Computed values

Within PET-OMat-S+D3(BJ) (machine-learned potential), Cs2RbInI4 in P2/m is found to have a bulk modulus B0 of 12 GPa. Ti2WNi in Fm-3m (+1.5% uniaxial strain along [001]) was studied in DFT (r2SCAN), where its density equals 9.617 g cm⁻³, its nearest-neighbor distance averaged over all atoms equals 2.667 Å, its shortest center-to-vertex distance in the Ti coordination polyhedron equals 2.667 Å, its longest Ti bond length in the first coordination shell equals 2.667 Å and its ⟨ε⊥⟩ equals -0.432 %.